{"formula": "TaNb2C3", "sg": "I4/mmm", "case": "(001) facet, 6.7-Å-thick slab", "xc": "r²SCAN", "DOS within ~0.2 eV of E_F [states/eV per atom]": 0.348}
{"formula": "C54 titanium digermanide", "sg": "Fddd", "case": "(100) facet, 3.7-Å-thick slab", "xc": "PBE", "DOS within ~0.2 eV of E_F [states/eV per atom]": 0.677}
{"formula": "ZnIn2", "sg": "I4/mcm", "case": "(101) surface, 6.5 Å film", "xc": "PBE", "DOS within ~0.2 eV of E_F [states/eV per atom]": 0.537}
{"formula": "HfSi", "case": "(100) film, about 14 Å thick", "xc": "LDA", "DOS within ~0.2 eV of E_F [states/eV per atom]": 0.520}
{"formula": "YNbPd", "sg": "I4mm", "case": "(110) surface, 9.1 Å film", "xc": "PBE", "DOS within ~0.2 eV of E_F [states/eV per atom]": 1.070}
{"formula": "L12 LaTl3", "sg": "Pm-3m", "case": "(111) facet, 5.5-Å-thick slab", "xc": "PBEsol", "DOS within ~0.2 eV of E_F [states/eV per atom]": 0.667}
{"formula": "Fe3PtNi2", "sg": "Cmmm", "xc": "LDA", "DOS within ~0.2 eV of E_F [states/eV per atom]": 0.646, "spin polarization near the Fermi level [%]": -46.90, "largest atomic spin magnetic moment [μB]": 2.778}
{"formula": "purple plague (AuAl2)", "sg": "Fm-3m", "xc": "LDA", "DOS within ~0.2 eV of E_F [states/eV per atom]": 0.302, "mean magnitude of the group velocity on the Fermi surface [10⁵ m/s]": 10.95}
{"formula": "gallium(II) selenide (GaSe)", "sg": "P63/mmc", "case": "(10-10) facet, 13.0-Å-thick slab", "xc": "PBE", "DOS within ~0.2 eV of E_F [states/eV per atom]": 0.357}
{"formula": "Ag2CuSb", "sg": "Pmn21", "case": "(100) facet, 9.2-Å-thick slab", "xc": "WC", "DOS within ~0.2 eV of E_F [states/eV per atom]": 0.193}
{"formula": "Cu2Al3", "sg": "P-3m1", "case": "(0001) facet, 5.0-Å-thick slab", "xc": "PBEsol", "DOS within ~0.2 eV of E_F [states/eV per atom]": 0.351}
{"formula": "Cu2As", "sg": "P4/nmm", "case": "(001) surface, 17.8 Å film", "xc": "PBEsol", "DOS within ~0.2 eV of E_F [states/eV per atom]": 0.415}